First-principles data

r2SCAN+rVV10//rev-vdW-DF2 predicts that the reaction NiO(Me-amd)* → Ni(Me-amd)* + O* on Ni(111) (Me-amd: N,N'-dimethylacetamidinate) (remark: this method puts whole depositions too far uphill) has a reaction energy at infinite separation of the adsorbed species of 0.29 eV.